First-principles data

1. InGaZnO4 in the R3m structure with 25% Ce occupancy of the Ga positions (dopant density 3.1×10²¹ cm⁻³), host crystal with unmixed Ga and Zn layers at its undoped r2SCAN lattice constants, regularly spaced neutral dopants, without spin-orbit effects: LAK on r2SCAN geometries (remark: the same calculation in HSE06 missed its lab check; the band is ill-defined, so it's taken as rigid; dopant states pin the Fermi level, so the carrier count is an estimate) E_F − E_V 2.774 eV, upward shift of the absorption onset energy 0.796 eV
2. germanium (space group Fd-3m) substitutionally doped with antimony to 6.8×10²⁰ atoms/cm³ (1.56 atomic percent), periodic neutral impurities, r2SCAN lattice of the undoped host, spin-orbit coupling neglected, conduction band minimum taken at the L point: r2SCAN (remark: the same calculation in HSE06 missed its lab check; the sampled k-points may miss some valleys) E_F − E_V 0.856 eV, upward shift of the absorption onset energy 0.502 eV, electron optical mass 0.167 m_0, bare plasma energy 2.37 eV
3. Zn-site-doped ZnO (P63mc, [Nb]/([Nb]+[Zn]) = 6.25%, N_Nb = 2.6×10²¹ cm⁻³), neutral dopants on a regular lattice, r2SCAN cell of the dopant-free crystal, SOC off: LAK on r2SCAN geometries (remark: the same calculation in HSE06 missed its lab check; the Fermi level is uncertain) E_F − E_V 3.130 eV, upward shift of the absorption onset energy 1.882 eV
4. 4H-SiC:As (P63mc, 0.781% of C sites, [As] = 3.8×10²⁰ cm⁻³), periodic neutral impurity centers of 3m symmetry, hexagonal site with a first shell of 4 Si, pristine r2SCAN lattice vectors, non-SOC calculation: r2SCAN (remark: the same calculation in HSE06 missed its lab check; another form is close in energy, and other methods may prefer it) E_F − E_V 2.704 eV
5. P-substituted 3C-SiC (F-43m, 1.56% of the Si sublattice, dopant concentration 7.6×10²⁰ cm⁻³), neutral dopants on a regular lattice, r2SCAN cell of the dopant-free crystal, SOC off: HSE06 on r2SCAN geometries (remark: this method missed its lab check) E_F − E_V 2.613 eV, electron optical mass 0.335 m_0, bare plasma energy 1.76 eV
6. InGaZnO4 (space group R3m) with 6.25% Ta substitution on the Ga sublattice (7.7×10²⁰ cm⁻³), host crystal with unmixed Ga and Zn layers at its undoped r2SCAN lattice constants, regularly spaced neutral dopants, without spin-orbit effects: TASK on r2SCAN geometries (remark: the same calculation in HSE06 missed its lab check) E_F − E_V 3.943 eV, upward shift of the absorption onset energy 1.306 eV, electron optical mass 0.533 m_0, bare plasma energy 1.99 eV
7. heavily S-doped GaN (P6₃mc) at a doping level of 6.1×10²⁰ cm⁻³ (1.39% of N replaced), neutral dopants on a regular lattice, r2SCAN cell of the dopant-free crystal, SOC off: TASK on r2SCAN geometries (remark: the same calculation in HSE06 missed its lab check) E_F − E_V 3.922 eV, upward shift of the absorption onset energy 1.066 eV, electron optical mass 0.365 m_0, bare plasma energy 1.52 eV
8. InGaZnO4 in the R3m structure with 25% W occupancy of the Ga positions (dopant density 3.1×10²¹ cm⁻³), crystal with separate Ga and Zn layers, neutral dopants in a periodic supercell, undoped r2SCAN lattice parameters, C_s site symmetry, without SOC: HSE06 on r2SCAN geometries (remark: this method missed its lab check; another form is close in energy, and other methods may prefer it; dopant states pin the Fermi level, so the carrier count is an estimate) E_F − E_V 3.670 eV, upward shift of the absorption onset energy 0.642 eV
9. germanium (space group Fd-3m) substitutionally doped with bismuth to 8.1×10²⁰ atoms/cm³ (1.85 atomic percent), periodic neutral impurities, r2SCAN lattice of the undoped host, spin-orbit coupling neglected, conduction band minimum taken at the L point: r2SCAN (remark: the same calculation in HSE06 missed its lab check; the sampled k-points may miss some valleys) E_F − E_V 0.838 eV, upward shift of the absorption onset energy 0.479 eV, electron optical mass 0.179 m_0, bare plasma energy 2.50 eV
10. Zn-site-doped ZnO (P63mc, [Sc]/([Sc]+[Zn]) = 2.78%, N_Sc = 1.2×10²¹ cm⁻³), neutral dopants on a regular lattice, r2SCAN cell of the dopant-free crystal, SOC off: TASK on r2SCAN geometries (remark: the same calculation in HSE06 missed its lab check) E_F − E_V 3.192 eV, upward shift of the absorption onset energy 1.266 eV, electron optical mass 0.464 m_0, bare plasma energy 1.87 eV
11. Si3Ge (P-4m2) at a substitutional Bi doping level of 1.5×10²¹/cm³ (4.17% of Si positions), ordered alloy, periodic array of neutral dopants, site beside 2 Si and 2 Ge, at the undoped r2SCAN lattice, site symmetry mm2, no spin-orbit coupling: LAK on r2SCAN geometries (remark: the same calculation in HSE06 missed its lab check; another form is close in energy, and other methods may prefer it; the sampled k-points may miss some valleys) E_F − E_V 1.294 eV, electron optical mass 0.489 m_0, bare plasma energy 2.06 eV
12. F-43m InP containing 6.1×10²⁰ cm⁻³ of Te_P defects (3.12% of P sites), ordered neutral dopants, r2SCAN+rVV10 lattice parameters of the pristine host, spin-orbit coupling neglected: r2SCAN (remark: the same calculation in HSE06 missed its lab check; the sampled k-points may miss some valleys) E_F − E_V 2.000 eV, upward shift of the absorption onset energy 0.999 eV, electron optical mass 0.270 m_0, bare plasma energy 1.77 eV
13. 3C-SiC (F-43m) with P on 6.25% of the C sites (3.0×10²¹ cm⁻³), periodic array of neutral dopants, at the undoped r2SCAN lattice, no spin-orbit coupling: LAK on r2SCAN geometries (remark: the same calculation in HSE06 missed its lab check; the Fermi level is uncertain) E_F − E_V 2.672 eV
14. hexagonal SiC (4H, P6₃mc) with 3.0×10²¹ P atoms/cm³ occupying 6.25% of the Si positions, ordered neutral k-site dopants, 4 C neighbors, undoped-host lattice (r2SCAN), site sym. 3m, w/o SOC: HSE06 on r2SCAN geometries (remark: this method missed its lab check; another form is close in energy, and other methods may prefer it; the Fermi level is uncertain) E_F − E_V 3.456 eV
15. InGaZnO4 in the R3m structure with 25% Sn occupancy of the Ga positions (dopant density 3.1×10²¹ cm⁻³), host crystal with unmixed Ga and Zn layers at its undoped r2SCAN lattice constants, regularly spaced neutral dopants, without spin-orbit effects: r2SCAN (remark: the same calculation in HSE06 missed its lab check; the Fermi level is uncertain) E_F − E_V 3.307 eV, upward shift of the absorption onset energy 1.563 eV
16. SnO2 (P42/mnm) with H on 1.56% of the O sites (8.6×10²⁰ cm⁻³), periodic array of neutral dopants, at the undoped r2SCAN lattice, no spin-orbit coupling: TASK on r2SCAN geometries (remark: the same calculation in HSE06 missed its lab check; the Fermi level is uncertain) E_F − E_V 3.667 eV, upward shift of the absorption onset energy 1.180 eV
17. monoclinic Ga2O3 (β phase, C2/m) with a substitutional Hf density of 6.3×10²⁰/cm³ (1.67% of the Ga lattice sites), periodic neutral impurity centers, 6 O in the first coordination shell, pristine r2SCAN lattice vectors, non-SOC calculation: r2SCAN (remark: the same calculation in HSE06 missed its lab check) E_F − E_V 3.834 eV, upward shift of the absorption onset energy 0.877 eV, electron optical mass 0.394 m_0, bare plasma energy 1.49 eV
18. heavily Si-doped ZnO (P6₃mc) at a doping level of 8.8×10²⁰ cm⁻³ (2.08% of Zn replaced), neutral dopants on a regular lattice, r2SCAN cell of the dopant-free crystal, SOC off: TASK on r2SCAN geometries (remark: the same calculation in HSE06 missed its lab check) E_F − E_V 3.341 eV, upward shift of the absorption onset energy 1.459 eV, electron optical mass 0.510 m_0, bare plasma energy 2.18 eV
19. Si-substituted β-Ga2O3 (C2/m, Si on Ga sites, Si/(Si+Ga) = 4.17 at.%, 1.6×10²¹ cm⁻³), ordered array of neutral impurities, 4 nearest-neighbor O, pure host's r2SCAN lattice, local symmetry C_s, spin-orbit coupling neglected: LAK on r2SCAN geometries (remark: the same calculation in HSE06 missed its lab check) E_F − E_V 4.552 eV, upward shift of the absorption onset energy 1.320 eV, electron optical mass 0.488 m_0, bare plasma energy 2.12 eV
20. cubic In2O3 (Ia-3) doped with 1.9×10²¹ cm⁻³ Ge (6.25% of the In sites), charge-neutral periodic doping, site bonded to 6 oxygen atoms, cell fixed to the undoped r2SCAN lattice, dopant site symmetry -3, no spin-orbit interaction: TASK on r2SCAN geometries (remark: the same calculation in HSE06 missed its lab check; another form is close in energy, and other methods may prefer it) E_F − E_V 4.059 eV, upward shift of the absorption onset energy 1.424 eV, electron optical mass 0.461 m_0, bare plasma energy 2.39 eV
21. Zn-site-doped ZnO (P63mc, [La]/([La]+[Zn]) = 2.78%, N_La = 1.2×10²¹ cm⁻³), neutral dopants on a regular lattice, r2SCAN cell of the dopant-free crystal, SOC off: r2SCAN (remark: the same calculation in HSE06 missed its lab check) E_F − E_V 2.469 eV, upward shift of the absorption onset energy 1.373 eV, electron optical mass 0.473 m_0, bare plasma energy 1.85 eV
22. Zn-site-doped ZnO (P63mc, [Hf]/([Hf]+[Zn]) = 6.25%, N_Hf = 2.6×10²¹ cm⁻³), neutral dopants on a regular lattice, r2SCAN cell of the dopant-free crystal, SOC off: LAK on r2SCAN geometries (remark: the same calculation in HSE06 missed its lab check) E_F − E_V 3.584 eV, upward shift of the absorption onset energy 2.465 eV, electron optical mass 0.715 m_0, bare plasma energy 3.20 eV
23. F-43m SiGe containing 3.7×10²⁰ cm⁻³ of P_Si defects (1.56% of Si sites), non-SOC calculation, ordered alloy host at its undoped r2SCAN lattice constants, periodic neutral impurity array: HSE06 on r2SCAN geometries (remark: this method missed its lab check) E_F − E_V 1.216 eV, electron optical mass 0.335 m_0, bare plasma energy 1.23 eV
24. heavily phosphorus-doped 3C-SiC (F-43m, doping concentration 1.5×10²¹ cm⁻³, 3.12% C-site substitution), neutral dopants on a regular lattice, r2SCAN cell of the dopant-free crystal, SOC off: r2SCAN (remark: the same calculation in HSE06 missed its lab check) E_F − E_V 2.231 eV, electron optical mass 0.372 m_0, bare plasma energy 2.37 eV
25. N-substituted 3C-SiC (F-43m, 1.56% of the C sublattice, dopant concentration 7.6×10²⁰ cm⁻³), neutral dopants on a regular lattice, r2SCAN cell of the dopant-free crystal, SOC off: HSE06 on r2SCAN geometries (remark: this method missed its lab check) E_F − E_V 2.612 eV, electron optical mass 0.332 m_0, bare plasma energy 1.77 eV
26. silicon (space group Fd-3m) substitutionally doped with arsenic to 9.2×10²⁰ atoms/cm³ (1.85 atomic percent), neutral dopants on a regular lattice, r2SCAN cell of the dopant-free crystal, SOC off: TASK on r2SCAN geometries (remark: the same calculation in HSE06 missed its lab check; the Fermi level is uncertain) E_F − E_V 1.275 eV
27. P42/mnm phase of SnO2 in which tantalum substitutes for 3.12% of the tin atoms (8.6×10²⁰ dopants per cm³), neutral dopants on a regular lattice, r2SCAN cell of the dopant-free crystal, SOC off: HSE06 on r2SCAN geometries (remark: this method missed its lab check; the Fermi level is uncertain) E_F − E_V 3.948 eV, upward shift of the absorption onset energy 1.286 eV
28. cubic In2O3 (Ia-3) doped with 1.9×10²¹ cm⁻³ Zr (6.25% of the In sites), charge-neutral periodic doping, site bonded to 6 oxygen atoms, cell fixed to the undoped r2SCAN lattice, dopant site symmetry 2, no spin-orbit interaction: r2SCAN (remark: the same calculation in HSE06 missed its lab check; another form is close in energy, and other methods may prefer it) E_F − E_V 3.430 eV, upward shift of the absorption onset energy 1.807 eV, electron optical mass 0.485 m_0, bare plasma energy 2.33 eV
29. F-43m GaAs containing 6.9×10²⁰ cm⁻³ of Se_As defects (3.12% of As sites), neutral dopants on a regular lattice, r2SCAN cell of the dopant-free crystal, SOC off: TASK on r2SCAN geometries (remark: the same calculation in HSE06 missed its lab check; the sampled k-points may miss some valleys) E_F − E_V 2.174 eV, upward shift of the absorption onset energy 0.695 eV, electron optical mass 0.216 m_0, bare plasma energy 2.10 eV
30. F-43m GaAs with [S_As] = 1.4×10²¹ cm⁻³ (6.25% of As sites), neutral dopants on a regular lattice, r2SCAN cell of the dopant-free crystal, SOC off: LAK on r2SCAN geometries (remark: the same calculation in HSE06 missed its lab check; the Fermi level is uncertain; the sampled k-points may miss some valleys) E_F − E_V 2.081 eV, upward shift of the absorption onset energy 0.733 eV
31. InGaZnO4 (R3m) with Hf on 25% of the In sites (3.1×10²¹ cm⁻³), crystal with Ga and Zn in separate layers, periodic array of neutral dopants, at the undoped r2SCAN lattice, no spin-orbit coupling: LAK on r2SCAN geometries (remark: the same calculation in HSE06 missed its lab check) E_F − E_V 3.877 eV, upward shift of the absorption onset energy 1.904 eV, electron optical mass 0.695 m_0, bare plasma energy 2.47 eV
32. heavily Ge-doped GaN (P6₃mc) at a doping level of 6.1×10²⁰ cm⁻³ (1.39% of Ga replaced), neutral dopants on a regular lattice, r2SCAN cell of the dopant-free crystal, SOC off: TASK on r2SCAN geometries (remark: the same calculation in HSE06 missed its lab check) E_F − E_V 3.875 eV, upward shift of the absorption onset energy 1.020 eV, electron optical mass 0.363 m_0, bare plasma energy 1.52 eV